Within ωB97X-D3(BJ), vapor-phase GeH₄ addition to OsO₄ producing OsO₂(GeH₃O)(OH) is found to have a product H-Ge distance for the bond that was broken of 3.81 Å, a Mayer bond order of the broken H-Ge bond in the product of 0.00, a distance between the newly bonded H and O atoms in the product of 0.98 Å, a Mayer bond index for the H-O bond formed in the product of 0.94, a distance between the newly bonded Ge and O atoms in the product of 1.81 Å and a Mayer bond index for the Ge-O bond formed in the product of 0.90.